Computed values

With ωB97X-D3(BJ), we obtain for gaseous ScCp2Br (name: bromobis(cyclopentadienyl)scandium) a Hirshfeld charge on the Sc atom of 0.42 e, a Hirshfeld charge on each cyclopentadienyl ligand of -0.05 e and a Hirshfeld charge on the Br atom of -0.32 e.